| Compound | Space group | Case | Method | Remark | Result | observed |
|---|---|---|---|---|---|---|
| SrIn2Se2S2 | Fddd | - | HSE06 | - | calculated band gap Eg 2.83 eV | - |
| orthorhombic perovskite samarium orthoferrite | - | - | r2SCAN+U | - | rigidity modulus 88 GPa; Young's modulus 228 GPa | - |
| YGeSi(151) | Cmcm | - | r2SCAN | - | E_vac − EF 3.44 eV | - |
| D03 triiron silicide | - | - | r2SCAN | - | crystal density 7.34 g/cm3; energy relative to competing phases 15 meV atom⁻¹; cohesive energy Ec 4.87 eV/atom; electronic density of states at the Fermi level N(EF) 0.69 per eV per atom | density = 7.24 g/cm³ (X-ray) |
| rhombohedral lanthanum gallate | R-3c | neutral oxygen vacancy defect, O-rich | HSE06 | - | formation energy E_f 5.40 eV | - |
| Ti2NbMo2(0001) | R-3m | - | r2SCAN | - | E_vac − EF 3.68 eV | - |
| Zr11Os4 | Fm-3m | - | r2SCAN | - | crystal density 9.58 g/cm3; energy relative to competing phases 6 meV atom⁻¹; cohesive energy Ec 6.67 eV/atom; electronic density of states at the Fermi level N(EF) 0.80 per eV per atom | - |
| Zn16Si16Sb31As | C2 | (001) surface | r2SCAN | - | surface energy σ 0.68 J/m2 | - |
| Cs2PdBi2 | Cmcm | - | G0W0@r2SCAN | - | calculated G0W0 band gap 1.25 eV | - |
| LuRh7 | Fm-3m | - | r2SCAN | - | E_f -0.30 eV/atom | - |
| LaTi7Ta8C16(132) | P-1 | - | PBEsol | - | E_vac − EF 3.48 eV | - |
| ordered Ga0.2Al0.8Sb | Imm2 | - | a search for surface states (r2SCAN+rVV10) | may differ on a face or cut of like energy | calculated extent of unoccupied surface states into the band gap 0.49 eV; calculated extent of occupied surface states into the band gap 0.00 eV; calculated total extent of surface states into the band gap 0.49 eV | - |